DFT results

amorphous HfO2 with 6.7×10¹⁴ OH/cm², reaction Ru(tmm)(CO)3 → Ru(tmm)(CO)2* + CO (Ru(tmm)(CO)3 = tricarbonyl(trimethylenemethane)ruthenium) at a full inhibitor layer of trimethoxy(propyl)silane (bound by Si(nPr)(OMe)3 + H* → SiC5H13O2* + CH4O; 2.5 per nm²), less one molecule per cell,, lateral cell area: 1.19 nm² | r2SCAN+rVV10 (remark: one patch of a glass that a learned potential made) | reacting Ru···O separation at the transition state: 2.60 Å | reacting Ru···C separation at the transition state: 3.45 Å